DFT results

We ran HSE06 + one-dimensional multiphonon theory on a substitutional Se impurity at the O site (Se_O) in monoclinic HfO2 (P21/c) (on O bonded to 3 Hf at 2.08 Å on average, magnetization 0 μB per cell at charge +2 and 1 μB per cell at charge +1) (remark: it has rearranged away from the named sites; one charge is never the lowest (negative U); the host also self-traps holes; depends on where the coupling is taken; such values missed their lab check badly, and real capture can be far faster) and found that its direct multiphonon capture cross-section at 300 K (hole capture at charge +1) is 2e-18 cm², its direct multiphonon capture cross-section at 150 K (hole capture at charge +1) is 1.3e-19 cm², its direct multiphonon capture cross-section at 450 K (hole capture at charge +1) is 8e-18 cm², its direct multiphonon capture coefficient at 300 K (hole capture at charge +1) is 1.3e-11 cm³/s and its activation energy of the capture cross-section near 300 K (hole capture at charge +1) is 0.10 eV.